Relaxed structures from a DFT study of interstitial H near the interface of Al2O3 on In-terminated InP(001)

They can include metastable forms and reference structures, such as a clean host or a free molecule. Learned potentials proposed many of the starting structures, and made any amorphous part.

A periodic cell (Al116H5In112O196P96, net moment 1 μB), relaxed in HSE06:
525
Lattice="11.8136 11.8136 0 -11.8136 11.8136 0 0.3338 0.4991 31.6408" pbc="T T T"
In -5.394 5.69 0.025
O -3.978 10.781 0.108
O 7.901 10.829 0.09
In 0.543 11.898 0.097
In -11.301 11.964 0.075
In -2.835 3.063 0.176
In -0.303 6.291 0.167
In 2.696 15.15 0.242
In -0.386 18.16 0.171
In 2.748 3.421 0.307
In 6.089 11.818 0.442
In -5.81 11.746 0.472
In -2.9 9.19 0.897
In -8.924 9.074 0.983
In 2.987 9.059 1.011
In 8.921 9.244 0.961
H -2.372 15.829 1.289
P 4.449 4.903 1.571
P -4.425 13.594 1.569
P 4.49 16.555 1.573
P -1.532 4.66 1.712
P 7.407 13.584 1.717
P 1.53 1.742 1.82
P -4.514 7.47 1.784
P 7.279 7.585 1.848
P -1.187 10.76 1.83
P 1.518 13.536 1.835
P 1.345 7.437 1.855
P 10.642 10.805 1.879
P 1.318 19.233 1.865
P -1.442 16.661 1.955
P -7.325 10.596 2.082
P 4.553 10.652 2.068
In -5.955 15.191 3.03
In -2.858 12.146 3.123
In -0.002 3.211 3.208
In 8.964 12.137 3.239
In 5.887 15.081 3.16
In 3.047 17.9 3.231
In -2.968 6.096 3.272
In 2.997 6.079 3.281
In 0.043 9.124 3.315
In 0.033 15 3.273
In 0.037 20.967 3.347
In -5.843 8.981 3.384
In -8.856 12.19 3.394
In 2.97 12.156 3.389
In -3.028 18.079 3.38
In 6 9.065 3.451
P 1.486 4.64 4.745
P -4.446 4.65 4.75
P -1.467 7.608 4.722
P -4.32 10.607 4.651
P -7.25 13.647 4.694
P -1.492 13.585 4.743
P -4.466 16.476 4.723
P 1.545 16.468 4.733
P -1.454 1.799 4.774
P -7.406 7.592 4.799
P 4.394 7.627 4.8
P -10.262 10.6 4.813
P 1.533 10.584 4.798
P 7.495 10.655 4.771
P 4.515 13.613 4.766
P -1.445 19.488 4.807
In -5.825 12.08 6.142
In 0.024 0.282 6.216
In -2.944 3.225 6.249
In 3.011 3.211 6.204
In -5.879 6.137 6.242
In 0.033 6.151 6.205
In 5.912 6.153 6.222
In -2.907 9.124 6.188
In 0.004 12.08 6.195
In 5.98 12.1 6.228
In -2.961 15.049 6.214
In 3.001 15.028 6.248
In 0.064 17.975 6.203
In -8.815 9.126 6.281
In 2.987 9.126 6.287
In 8.912 9.163 6.269
P 1.533 1.737 7.688
P -1.448 4.699 7.705
P 4.455 4.682 7.71
P 1.49 7.633 7.712
P 7.409 7.647 7.683
P -4.395 7.655 7.674
P -7.3 10.623 7.677
P -1.447 10.591 7.685
P 4.487 10.62 7.708
P 10.392 10.624 7.73
P -4.393 13.537 7.693
P 1.501 13.541 7.685
P 7.425 13.561 7.745
P -1.441 16.506 7.673
P 4.464 16.497 7.731
P 1.514 19.45 7.719
In -2.909 17.994 9.146
In 0.044 3.212 9.157
In -2.915 6.188 9.162
In 2.982 6.16 9.168
In -5.861 9.126 9.163
In 0.017 9.117 9.169
In 5.944 9.119 9.172
In -8.809 12.072 9.157
In -2.912 12.066 9.165
In 2.983 12.076 9.169
In 8.908 12.08 9.2
In -5.869 15.022 9.163
In 0.028 15.023 9.156
In 5.946 15.036 9.203
In 2.993 17.978 9.185
In 0.035 20.934 9.18
P 1.497 4.704 10.645
P -7.323 7.627 10.646
P 4.478 7.617 10.643
P -10.303 10.605 10.64
P -4.381 10.586 10.647
P 1.488 10.602 10.639
P -1.428 13.536 10.645
P -7.345 13.554 10.642
P -4.38 16.513 10.624
P 1.492 16.515 10.64
P -1.413 1.736 10.661
P -4.381 4.716 10.651
P -1.437 7.637 10.661
P 7.428 10.583 10.653
P 4.454 13.556 10.651
P -1.432 19.444 10.652
In -2.887 3.241 12.098
In 2.978 3.225 12.09
In 5.976 6.162 12.133
In -2.919 9.101 12.123
In 2.953 9.081 12.06
In 8.897 9.095 12.118
In -5.84 12.095 12.099
In 5.966 12.094 12.1
In -2.894 15.046 12.088
In 2.969 15.042 12.097
In 0.035 17.975 12.15
In 2.964 20.897 12.067
In -5.84 6.175 12.152
In 0.035 6.163 12.151
In 0.028 12.062 12.154
In 11.855 12.062 12.155
P -7.354 10.563 13.476
P 4.449 10.56 13.472
P 1.498 1.794 13.593
P -1.422 4.668 13.635
P 4.477 4.668 13.577
P 7.484 7.599 13.64
P 1.508 7.655 13.624
P -1.476 10.572 13.618
P 10.343 10.569 13.61
P -4.362 13.594 13.562
P 1.487 13.607 13.593
P 7.45 13.596 13.559
P -1.426 16.475 13.626
P 4.47 16.485 13.581
P 1.511 19.468 13.622
P -4.328 7.608 13.652
In -8.786 12.074 14.911
In 3.02 12.073 14.908
In 2.993 6.126 15.037
In -5.84 9.186 14.966
In 5.971 9.181 14.953
In 2.99 17.942 15.043
In -0.055 9.051 15.111
In -2.916 12.121 15.061
In 8.899 12.118 15.051
In -5.878 15.003 15.063
In 5.934 15.004 15.061
In -0.052 20.864 15.108
In 0.021 3.21 15.164
In -2.866 6.094 15.17
In 0.014 15.025 15.166
In -2.867 17.905 15.164
P 4.596 7.595 16.428
P 1.397 10.757 16.374
P -7.172 13.293 16.448
P 4.636 13.294 16.443
P 4.599 19.408 16.433
P 1.402 22.568 16.371
P -4.549 10.781 16.468
P 7.261 10.778 16.454
P 1.561 4.702 16.587
P -1.429 13.481 16.643
P 10.388 13.477 16.633
P -4.393 16.401 16.629
P 7.418 16.401 16.629
P 1.554 16.518 16.59
P -1.323 7.465 16.73
P -1.324 19.278 16.725
In 2.948 9.118 17.431
In 2.953 20.933 17.435
In -3.016 9.119 17.526
In 8.794 9.119 17.516
In 3.033 14.748 17.65
In -8.775 14.748 17.653
In -5.51 6.436 17.957
In 6.301 6.437 17.951
In 8.814 14.795 18.15
In 0.299 0.453 18.155
In 0.296 12.267 18.164
In -3.004 14.798 18.16
O 1.482 7.946 18.355
In 6.034 12.157 18.449
O 1.487 19.76 18.359
In 0.471 6.16 18.452
In -5.78 12.159 18.459
In 0.469 17.98 18.456
O -4.532 8.106 18.588
O 7.28 8.107 18.581
O 1.49 2.03 18.768
O 1.49 13.844 18.773
O 7.753 13.211 19.138
O -4.063 13.213 19.152
O -7.397 15.108 19.159
O 4.409 15.118 19.156
H -2.239 4.038 19.285
O -9.126 10.123 19.303
O 2.68 10.125 19.299
O 8.616 10.219 19.339
H -2.248 15.856 19.296
O -3.199 10.216 19.353
O 3.334 5.954 19.669
Al 1.306 8.991 19.741
O 4.308 12.478 19.749
O 3.344 17.783 19.677
Al 1.314 20.804 19.746
O -6.184 10.243 19.814
O 5.628 10.245 19.803
O -7.502 12.476 19.763
O 0.659 4.58 19.899
Al -4.688 9.281 19.913
Al 7.127 9.284 19.906
O 0.667 16.398 19.902
O -5.785 17.625 19.946
Al 4.561 4.799 20.001
O -0.397 9.336 20.003
Al 4.563 16.619 20.002
O 6.035 17.626 19.955
O -0.385 21.156 20.005
O -0.317 11.784 20.077
O 11.501 11.787 20.069
Al 1.092 2.906 20.232
Al 1.094 14.723 20.235
Al -1.732 10.636 20.322
Al 10.083 10.639 20.313
Al -7.844 10.826 20.324
Al 3.967 10.829 20.314
O -0.122 6.925 20.614
O -0.111 18.744 20.613
Al -7.462 14.025 20.749
Al 4.352 14.028 20.738
Al 7.931 13.219 20.949
O -0.428 2.45 21.009
Al -3.883 13.217 20.964
O -0.431 14.266 21.006
Al 3.037 6.774 21.138
O 2.241 8.304 21.089
O -5.593 13.972 21.14
O 6.22 13.98 21.118
O 2.245 20.123 21.101
O 2.563 2.907 21.221
O 2.565 14.727 21.226
Al 3.049 18.597 21.15
O -2.321 12.245 21.339
O 9.495 12.246 21.325
Al 0.393 5.475 21.385
O -4.687 8.212 21.375
O 7.123 8.21 21.367
Al 0.403 17.295 21.387
Al -5.65 6.693 21.529
Al 6.159 6.693 21.517
Al -0.874 8.319 21.491
Al -0.866 20.139 21.489
O -2.274 9.524 21.602
O -7.098 15.803 21.587
O 4.717 15.81 21.587
O -2.274 21.331 21.581
O -3.313 14.854 21.703
O 8.502 14.854 21.692
Al -0.477 12.593 21.785
Al 11.344 12.588 21.781
O -8.657 10.63 21.985
O 3.154 10.629 21.976
Al -1.589 3.231 22.134
O 2.058 5.619 22.129
O 4.497 6.87 22.122
O 7.272 11.948 22.135
Al -1.587 15.055 22.13
Al -5.15 15.464 22.132
Al 6.663 15.467 22.12
O 2.066 17.44 22.134
O 4.505 18.697 22.139
O -4.54 11.946 22.156
O 4.246 12.962 22.333
O -0.937 4.867 22.396
O -7.569 12.965 22.354
O -0.927 16.686 22.394
O -10.606 12.695 22.547
O 1.207 12.694 22.536
O -4.939 17.233 22.535
O 6.882 17.232 22.543
Al 3.017 4.047 22.584
O -1.987 7.366 22.624
Al 2.134 9.233 22.612
Al 3.03 15.87 22.585
O -1.978 19.184 22.617
Al 2.133 21.051 22.624
Al -3.377 8.547 22.671
O 0.315 9.03 22.668
Al -3.372 20.361 22.657
O 0.316 20.846 22.68
Al -5.894 12.868 22.823
Al 5.92 12.869 22.807
Al -2.897 11.498 23.011
Al 8.919 11.507 22.998
Al -8.993 12.112 22.998
Al 2.825 12.115 22.983
O -1.001 11.443 23.202
O 10.816 11.44 23.185
O -0.885 14.095 23.447
O -0.882 2.284 23.455
Al -1.622 6 23.641
O -5.34 14.464 23.586
O 6.462 14.469 23.565
Al -1.609 17.827 23.64
O 1.565 3.693 23.755
O 2.859 8.077 23.765
O 8.512 9.963 23.831
O 1.574 15.513 23.756
O 2.86 19.898 23.783
O 4.099 4.713 23.867
O -3.314 9.958 23.851
Al 0.989 13.831 23.933
O 4.104 16.542 23.874
Al 0.979 2.011 23.953
Al 3.777 6.529 23.957
O -4.249 7.686 24.016
Al -0.072 10.194 23.96
Al 3.784 18.356 23.972
O -4.236 19.502 24.007
Al -0.073 22.02 23.969
Al -4.632 5.994 24.242
O 1.753 10.298 24.225
O -3.034 12.89 24.186
O 8.78 12.905 24.154
Al -4.656 17.821 24.231
O 1.758 22.123 24.228
O -2.936 5.178 24.447
O -2.931 16.987 24.414
O 2.753 13.014 24.535
O -0.153 6.337 24.59
O -5.71 12.229 24.609
O 6.101 12.235 24.583
O -9.068 13.008 24.55
O -0.132 18.15 24.588
Al 1.125 5.079 24.845
O 5.289 6.819 24.823
Al -4.535 13.526 24.823
Al 7.279 13.534 24.792
Al 1.151 16.901 24.853
O 5.272 18.637 24.872
Al -1.569 13.426 25.105
Al 10.231 13.448 25.111
Al 2.363 8.931 25.232
Al 2.371 20.766 25.246
Al -3.684 8.935 25.283
Al 8.146 8.948 25.264
O 0.203 1.409 25.416
O 2.553 5.94 25.352
O -0.856 9.537 25.39
O 0.212 13.2 25.385
Al -6.823 16.334 25.375
Al 4.987 16.366 25.395
O -5.08 16.543 25.39
O 6.728 16.563 25.417
O 2.576 17.753 25.386
O -0.842 21.372 25.411
O -5.493 9.553 25.602
O 6.33 9.562 25.558
O -2.383 19.391 25.717
O -2.414 7.574 25.762
Al -3.336 15.929 25.843
Al -3.357 4.121 25.909
Al -0.492 7.738 25.868
Al -0.472 19.568 25.861
O -1.658 3.316 25.985
Al 5.385 8.153 26.007
Al 3.676 13.195 26.047
O -1.644 15.102 25.984
Al -6.444 8.146 26.064
Al -5.769 11.228 26.08
Al 6.052 11.232 26.058
Al -8.169 13.189 26.07
O -7.243 14.752 26.128
O 4.574 14.77 26.131
O 7.777 14.298 26.236
O 3.701 8.705 26.334
O -4.015 14.298 26.272
O 0.99 4.272 26.432
O 1.206 8.302 26.375
O 1.018 16.075 26.432
O 1.217 20.114 26.376
O 3.696 20.554 26.367
O -2.118 12.258 26.534
O 9.688 12.272 26.493
O 4.541 11.801 26.736
O -7.269 11.817 26.77
O -3.257 9.713 26.881
O 8.558 9.707 26.869
Al -1.571 10.476 26.854
Al 10.234 10.512 26.883
Al 0.765 12.74 26.944
Al 0.708 0.968 27.005
O 4.441 5.316 26.97
O 4.459 17.126 27.021
Al 2.57 5.075 27.108
Al 2.583 16.89 27.146
Al -0.44 3.588 27.244
O -0.754 6.521 27.201
Al -2.518 6.632 27.245
O 6.523 7.447 27.208
O 0.238 11.138 27.206
Al -0.394 15.362 27.216
O -0.74 18.348 27.195
Al -2.497 18.468 27.204
O -5.289 7.448 27.265
O -9.462 13.233 27.315
O 2.378 13.232 27.289
O 0.21 22.982 27.251
O -3.211 5.042 27.449
O -4.904 12.069 27.439
O 6.904 12.077 27.41
O -3.184 16.863 27.361
Al -3.429 13.08 27.611
Al 8.389 13.098 27.594
Al 2.592 8.056 27.73
Al 2.558 19.889 27.75
Al 4.774 15.438 27.896
Al -7.065 15.461 27.875
O -0.314 1.993 28.045
O -0.265 13.751 27.995
O 1.903 6.41 28.083
O 1.885 18.223 28.118
Al 5.503 6.349 28.249
Al 7.611 8.852 28.222
O 3.017 3.788 28.339
Al -4.166 8.852 28.252
Al 5.518 18.126 28.278
O -1.008 9.389 28.368
O 3.031 15.585 28.361
O -1.035 21.24 28.425
O 4.126 7.534 28.546
Al 5.357 12.145 28.535
O 4.121 19.355 28.541
Al 0.256 6.129 28.556
O 6.041 9.68 28.588
Al -6.467 12.194 28.553
O -6.971 13.907 28.64
O 4.849 13.868 28.63
O 6.12 16.426 28.646
O -5.725 16.468 28.594
Al 0.229 17.92 28.569
O -3.006 19.283 28.62
O -2.993 7.467 28.668
O -5.713 9.667 28.68
Al 0.441 10.274 28.701
O -0.157 4.429 28.819
O 2.026 9.483 28.838
O 8.525 14.488 28.752
Al -4.007 16.184 28.783
O -0.175 16.201 28.796
Al 0.372 22.184 28.787
Al -8.793 13.749 28.946
Al 3.03 13.716 28.936
O -3.49 14.502 28.85
Al 7.846 16.059 28.921
O 1.967 21.338 28.854
O 9.192 12.132 29.04
O -2.609 12.213 29.117
O 3.655 11.926 29.327
O -8.146 11.951 29.35
Al -0.998 12.869 29.355
Al 10.636 13.046 29.428
Al -6.668 8.537 29.58
Al 5.167 8.542 29.567
Al -1.801 8.392 29.661
O 8.427 9.537 29.719
O -3.299 9.572 29.715
Al -1.861 20.219 29.663
O -0.32 7.13 29.804
O -0.4 18.895 29.815
O 6.13 7.093 29.892
O 0.066 11.573 29.877
O -0.047 23.531 29.912
O -5.748 7.063 29.955
Al -8.816 10.504 29.963
Al 3.019 10.481 29.979
Al -3.808 11.201 29.988
Al 8.024 11.203 29.982
O 6.419 12.01 30.028
O -5.383 12.063 30.034
O 1.694 2.151 30.138
O 1.674 13.921 30.126
Al 0.547 3.503 30.19
Al 0.498 15.262 30.177
O -3.555 16.637 30.433
O -3.733 4.815 30.636
O -0.957 14.173 30.619
O -0.938 2.506 30.728
O -7.676 9.367 30.713
O 4.174 9.358 30.719
H 4.182 14.886 30.826
H -7.627 14.922 30.867
In -3.009 14.7 30.976
O 1.241 4.762 31.208
O 1.183 16.504 31.216
O -1.475 8.411 31.417
O -9.722 10.842 31.422
O -1.495 20.277 31.418
O 2.156 10.822 31.462
In -4.875 17.999 31.6
